We ran PBE0-D3(BJ) on gaseous Zn(acac)2(C2H4) (acac: acetylacetonato) and found that its μ is 0.12 D, its HOMO eigenvalue is -6.60 eV, its computed ε_LUMO − ε_HOMO is 5.36 eV, its zero point energy is 729.2 kJ mol⁻¹, its standard absolute molar entropy, 298 K is 661 J/(mol K) and its harmonic wavenumber of the most intense infrared absorption is 1646 cm^-1.
When gaseous VCl3(NHtBu) is calculated with PBE0-D3(BJ), the μ is 4.26 D, the HOMO eigenvalue is -7.46 eV, the computed ε_LUMO − ε_HOMO is 3.80 eV, the zero point energy is 373.9 kJ mol⁻¹, the standard absolute molar entropy, 298 K is 485 J/(mol K) and the harmonic wavenumber of the most intense infrared absorption is 483 cm^-1.
When a pair of neutral He and Cs atoms in vacuum (lowest electronic state found, positive if the Cs end is positive) is calculated with scalar-relativistic r²SCAN, the μ(R = 0.1 Å) is 0.64 D, the μ(R = 0.125 Å) is 0.19 D, the μ(R = 0.15 Å) is 1.00 D, the μ(R = 0.2 Å) is 1.05 D, the μ(R = 0.25 Å) is 1.05 D and the μ(R = 0.3 Å) is 1.30 D.
We ran PBE0-D3(BJ) on gaseous AlMeCl2(PMe3) and found that its μ is 6.93 D, its HOMO eigenvalue is -7.47 eV, its computed ε_LUMO − ε_HOMO is 6.87 eV, its zero point energy is 402.9 kJ mol⁻¹, its standard absolute molar entropy, 298 K is 491 J/(mol K) and its harmonic wavenumber of the most intense infrared absorption is 661 cm^-1.
We ran PBE0-D3(BJ) on gaseous [Bi(OH)3]2 and found that its μ is 4.28 D, its HOMO eigenvalue is -7.65 eV, its computed ε_LUMO − ε_HOMO is 6.53 eV, its zero point energy is 214.0 kJ mol⁻¹, its standard absolute molar entropy, 298 K is 504 J/(mol K) and its harmonic wavenumber of the most intense infrared absorption is 3596 cm^-1.
We ran PBE0-D3(BJ) on gaseous SiClI3 and found that its molecular dipole moment is 0.42 D, its energy of the highest occupied molecular orbital (HOMO) is -7.75 eV, its computed HOMO–LUMO separation is 5.38 eV, its zero-point vibration energy is 12.8 kJ mol⁻¹ and its S⦵ at 298 K is 398 J/(mol K).
We ran scalar-relativistic r²SCAN on a pair of neutral Na and Ar atoms in vacuum (lowest electronic state found, positive if the Ar end is positive) and found that its μ(R = 0.9 Å) is 2.09 D, its μ(R = 1 Å) is 2.03 D, its μ(R = 1.1 Å) is 1.81 D, its μ(R = 1.2 Å) is 1.78 D, its μ(R = 1.3 Å) is 1.98 D and its μ(R = 1.4 Å) is 2.24 D.
When gaseous Ga(nacnac) (nacnac: N,N'-dimethyl-2,4-pentanediiminato) is calculated with PBE0-D3(BJ), the μ is 2.97 D, the HOMO eigenvalue is -5.42 eV, the computed ε_LUMO − ε_HOMO is 4.66 eV, the zero point energy is 508.8 kJ mol⁻¹, the standard absolute molar entropy, 298 K is 439 J/(mol K) and the harmonic wavenumber of the most intense infrared absorption is 1622 cm^-1.
When an isolated pair of neutral Ne and Cs atoms (lowest electronic state found, positive if the Cs end is positive) is calculated with scalar-relativistic r²SCAN, the μ(R = 0.2 Å) is 3.34 D, the μ(R = 0.25 Å) is 1.92 D, the μ(R = 0.3 Å) is 2.16 D, the μ(R = 0.4 Å) is -1.40 D, the μ(R = 0.45 Å) is -0.94 D and the μ(R = 0.5 Å) is -0.08 D.
When gaseous [GaCl2(NMe2)]2 is calculated with PBE0-D3(BJ), the μ is 0.40 D, the HOMO eigenvalue is -8.39 eV, the computed ε_LUMO − ε_HOMO is 7.51 eV, the zero point energy is 456.4 kJ mol⁻¹, the standard absolute molar entropy, 298 K is 563 J/(mol K) and the harmonic wavenumber of the most intense infrared absorption is 532 cm^-1.
When an isolated pair of neutral Co and As atoms (lowest electronic state found, positive if the As end is positive) is calculated with scalar-relativistic r²SCAN, the μ(R = 0.6 Å) is 2.10 D, the μ(R = 0.7 Å) is 0.95 D, the μ(R = 0.8 Å) is -1.33 D, the μ(R = 0.9 Å) is -0.83 D, the μ(R = 1 Å) is -0.41 D and the μ(R = 1.1 Å) is 1.14 D.
We ran PBE0-D3(BJ) on gaseous ZrCl4(NCMe) (NCMe: acetonitrile) and found that its μ is 8.89 D, its HOMO eigenvalue is -8.61 eV, its computed ε_LUMO − ε_HOMO is 6.38 eV, its zero point energy is 136.1 kJ mol⁻¹, its standard absolute molar entropy, 298 K is 473 J/(mol K) and its harmonic wavenumber of the most intense infrared absorption is 403 cm^-1.
When gaseous BiCl3 (from the crystal with space group Pnma) is calculated with rev-vdW-DF2 (remark: the crystal's bond lengths may be wrong, to judge by measurements), the μ is 3.76 D, the lowest vibrational frequency in the harmonic approximation is 95 cm^-1 and the average Bi–Cl bond length is 2.453 angstrom.
When a pair of neutral Mg and Se atoms in vacuum (lowest electronic state found, positive if the Se end is positive) is calculated with scalar-relativistic r²SCAN, the μ(R = 1.8 Å) is -6.16 D, the μ(R = 2 Å) is -6.84 D and the μ(R = 2.2 Å) is -7.30 D.
We ran PBE0-D3(BJ) on gaseous Ru(PhEt)(C4H6) (C4H6: butadiene, PhEt: ethylbenzene) and found that its μ is 2.20 D, its HOMO eigenvalue is -5.36 eV, its computed ε_LUMO − ε_HOMO is 5.12 eV, its zero point energy is 649.6 kJ mol⁻¹, its standard absolute molar entropy, 298 K is 456 J/(mol K) and its harmonic wavenumber of the most intense infrared absorption is 3124 cm^-1.
We ran ωB97M-V without VV10//ωB97X-D3(BJ) on gaseous MoOI2 (name: diiodooxomolybdenum) and found that its dipole moment μ is 0.10 D.
We ran rev-vdW-DF2 on gaseous Cu4(C3H5O2)4 (C3H5O2 has SMILES CCC(=O)[O-]) (from the crystal with space group P-1, 2 formula units per primitive cell, an ordered model of a disordered crystal) (remark: the crystal's bond lengths may be wrong, to judge by measurements) and found that its μ is 0.07 D, its average Cu–O bond length is 1.857 angstrom, its mean bridged Cu-Cu distance is 2.632 Å and its mean Cu-Cu bond length is 2.684 Å.
When a pair of neutral Mg and Pb atoms in vacuum (lowest electronic state found, positive if the Pb end is positive) is calculated with scalar-relativistic r²SCAN, the μ(R = 1.2 Å) is -0.92 D, the μ(R = 1.3 Å) is 0.26 D, the μ(R = 1.4 Å) is 0.05 D, the μ(R = 1.5 Å) is -0.20 D, the μ(R = 1.6 Å) is -0.49 D and the μ(R = 1.8 Å) is -1.08 D.
When a pair of neutral B and I atoms in vacuum (lowest electronic state found, positive if the I end is positive) is calculated with scalar-relativistic r²SCAN, the μ(R = 0.2 Å) is -2.12 D, the μ(R = 0.25 Å) is -2.05 D, the μ(R = 0.3 Å) is -2.40 D, the μ(R = 0.35 Å) is -3.32 D, the μ(R = 0.4 Å) is 3.23 D and the μ(R = 0.45 Å) is 2.94 D.
We ran PBE0-D3(BJ) on gaseous [WF5]2 (remark: a ground state's spin is unsure) and found that its μ is 0.00 D, its HOMO eigenvalue is -7.57 eV, its computed ε_LUMO − ε_HOMO is 3.22 eV, its zero point energy is 63.2 kJ mol⁻¹, its standard absolute molar entropy, 298 K is 532 J/(mol K) and its harmonic wavenumber of the most intense infrared absorption is 705 cm^-1.
We ran scalar-relativistic r²SCAN on a pair of neutral Ga and Sr atoms in vacuum (lowest electronic state found, positive if the Sr end is positive) and found that its μ(R = 2 Å) is 1.72 D, its μ(R = 2.2 Å) is 2.75 D, its μ(R = 2.4 Å) is 3.82 D and its μ(R = 2.6 Å) is 4.66 D.
When gaseous SiBrI (name: bromoiodosilylene) is calculated with ωB97M-V without VV10//ωB97X-D3(BJ), the dipole moment μ is 0.93 D.
When gaseous HfCl4(py) (name: tetrachloro(pyridine)hafnium) is calculated with ωB97M-V without VV10//ωB97X-D3(BJ), the dipole moment μ is 8.12 D.
When gaseous C3F3 (name: trifluoropropargyl radical) is calculated with ωB97M-V without VV10//ωB97X-D3(BJ), the dipole moment μ is 0.09 D.